First-principles data

With r2SCAN+rVV10, we obtain for a (1 0 0)-oriented surface of Li1 O2 Sb1 in P21/c an ionization potential of 5.69 eV.